Calculations on the elementary step MoOF* → MoF* + O* on C-covered Mo(110) with 8.9 preadsorbed C atoms per nm² (lateral cell area: 1.12 nm²) with RPBE//rev-vdW-DF2 (remark: the surface itself rearranges; the layer rearranges into a higher form than its reference, and a lower one may exist; the layer has a lower arrangement that the search missed; may include a further rebuilding of the surface; the top lies below the separated reactants or products) yield a reverse Ea relative to isolated adsorbed products of 1.11 eV.